DFT results

r2SCAN+SOC predicts that a neutral Ga vacancy (VGa) (site 3 of 3) in Al3Ga3N5P in #8 (36-atom supercell, elemental reference states) (remark: doubtful: it includes the strain energy of another functional's geometry) has a defect formation enthalpy ΔH_f of 6.2 eV.